{"compound": "otherwise H-terminated Si(111)", "system": "band of the symmetric Si-H stretch of SiH3 bonded to Si (one mode per cell) at the reacting site after the step Si2H6(g) → Si2H5* + H* (at two neighbouring top atoms (bare Si and bare Si)), computational cell 1.2 nm² in area", "method": "r²SCAN+rVV10", "remark": "not checked against measurements; the product may have lower forms", "absolute IR intensity A per cell (E-field perpendicular to the surface) [km/mol]": 55}
{"compound": "hydroxylated α-quartz SiO2(0001) with 9.7 geminal Si–OH per nm²", "system": "band of the Si-O stretch of OH bonded to Si (2 modes per cell) at the reacting site before the step O-H* + HfCl4 → O-HfCl3* + HCl, computational cell 1.4 nm² in area", "method": "PBEsol", "remark": "not checked against measurements; rough, from few k-points", "IIR per cell (in-plane, x + y) [km/mol]": 1100}
{"compound": "hydroxyl-covered (0001) face of alpha-Al2O3 with 15.3 bridged OH groups/nm²", "system": "band of the bend of OH bonded to two Al (the highest in wavenumber of 3 such; 3 modes per cell) at the reacting site before the step O-H* + Si(nPr)Cl3 → O-Si(nPr)Cl2* + HCl, computational cell 1.4 nm² in area", "method": "PBEsol", "remark": "not checked against measurements; rough, from few k-points", "IIR per cell (in-plane, x + y) [km/mol]": 550}
{"compound": "Mo(110) (clean)", "system": "band of the skeletal bend at C bonded to three C and Ru (the 3rd highest in wavenumber of 3 such; 2 modes per cell) at the reacting site after the step Ru(dmbd)(CO)3 → Ru(dmbd)(CO)2* + CO* (dmbd = 2,3-dimethylbutadiene), computational cell 1.1 nm² in area", "method": "rev-vdW-DF2", "remark": "not checked against measurements; the product may have lower forms", "absolute IR intensity A per cell (E-field perpendicular to the surface) [km/mol]": 1.4}
{"compound": "a-InGaZnO4 terminated by OH at an areal density of 6.9 nm⁻²", "system": "band of the bend of OH bonded to two Zn (mixed with the twist of SiH2 bonded to two O; torsion of OH bonded to Si; the higher in wavenumber of 2 such; one mode per cell) at the reacting site after the step O-SiH3* + H2O → O-SiH2(OH)* + H2 (earlier: SiH3(NiPr2) binds at O-H and loses NiPr2 as HNiPr2), computational cell 1.2 nm² in area", "method": "PBEsol", "remark": "not checked against measurements; one small patch, and a learned potential made the glass; the product may have lower forms; rough, from few k-points", "IIR per cell (in-plane, x + y) [km/mol]": 370}
{"compound": "hydroxylated hexagonal La2O3(0001) at a coverage of 10.0 OH per nm²", "system": "band of the O-H stretch of hydrogen-bonded OH bonded to Hf and two La (one mode per cell) at the reacting site before the step O-H* + O-HfCl3* → (O)2HfCl2* + HCl (earlier: HfCl4 binds at O-H and loses Cl as HCl), computational cell 1.2 nm² in area", "method": "PBEsol", "remark": "not checked against measurements; one of several forms of this termination", "absolute IR intensity A per cell (E-field perpendicular to the surface) [km/mol]": 3.4}
{"compound": "HfO2(-111) (monoclinic, hydroxylated, terminal OH 2.3/nm², bridging OH 2.3/nm²)", "system": "band of the torsion of OH bonded to Hf (mixed with the motion of the slab's own bonds; one mode per cell) at the reacting site before the step O-H* + SiH3(NSi2H6) → O-SiH3* + disilazane, computational cell 1.3 nm² in area", "method": "rev-vdW-DF2", "remark": "not checked against measurements; less sure, as it couples to atoms that were held", "absolute IR intensity A per cell (E-field perpendicular to the surface) [km/mol]": 17}
{"compound": "Ir(111), with a quarter layer of O in fcc hollows (2×2)", "system": "band of the bend of CH bonded to two C and Ir (mixed with the C-C stretch of CH bonded to two C and Ir; the 5th highest in wavenumber of 6 such; 4 modes per cell) at the reacting site after the step RuCp2 → Ru(C5H5)* + C5H5*, computational cell 1.0 nm² in area", "method": "r²SCAN+rVV10", "remark": "not checked against measurements; the product may have lower forms", "absolute IR intensity A per cell (E-field perpendicular to the surface) [km/mol]": 0.1}
{"compound": "β-Si3N4(0001) with 6.0 NH2 and 6.0 NH per nm²", "system": "band of the antisymmetric N-H stretch of hydrogen-bonded NH2 bonded to two Si (one mode per cell) at the reacting site after the step N-MoCl4* + NH3 → N-MoCl3(NH2)* + HCl (earlier: MoCl5 binds at N-H and loses Cl as HCl; one surface proton had also moved), 1.5 nm² cell", "method": "r²SCAN+rVV10", "remark": "not checked against measurements; the product may have lower forms", "absolute IR intensity A per cell (E-field perpendicular to the surface) [km/mol]": 0.5}
{"compound": "bare Ru(0001)", "system": "band of the C-H stretch of CH3 bonded to N (the 3rd highest in wavenumber of 5 such; one mode per cell) at the reacting site after the step Hf(NMe2)4 → Hf(NMe2)3* + NMe2*, 1.0 nm² cell", "method": "PBEsol", "remark": "not checked against measurements; the product may have lower forms", "absolute IR intensity A per cell (E-field perpendicular to the surface) [km/mol]": 0.1}
{"compound": "one-third dissociated H2S monolayer on zinc-blende ZnS(110) (one molecule per surface Zn, fragments SH and H)", "system": "band of the bend of SH bonded to Zn (one mode per cell) at the reacting site before the step S-H* + HfCl4 → S-HfCl3* + HCl, computational cell 1.2 nm² in area", "method": "r²SCAN+rVV10", "remark": "not checked against measurements", "absolute IR intensity A per cell (E-field perpendicular to the surface) [km/mol]": 5.7}
{"compound": "4H-SiC(0001), with one H on each top Si atom", "system": "band of the symmetric Hf-N stretch of N bonded to two C and Hf (mixed with the rock of CH3 bonded to N; symmetric N-C stretch of CH3 bonded to N; one mode per cell) at the reacting site after the step Si-H* + Hf(NMe2)4 → Si-Hf(NMe2)3* + HNMe2, 1.0 nm² cell", "method": "PBEsol", "remark": "not checked against measurements; the product may have lower forms; rough, from few k-points", "IIR per cell (in-plane, x + y) [km/mol]": 5.0}
{"compound": "bare GaAs(110) surface", "system": "band of the symmetric N-C stretch of CH3 bonded to N (one mode per cell) at the reacting site after the step SiMe3(NMe2) → SiMe3* + NMe2*, computational cell 1.4 nm² in area", "method": "rev-vdW-DF2", "remark": "not checked against measurements; the product may have lower forms", "absolute IR intensity A per cell (E-field perpendicular to the surface) [km/mol]": 17}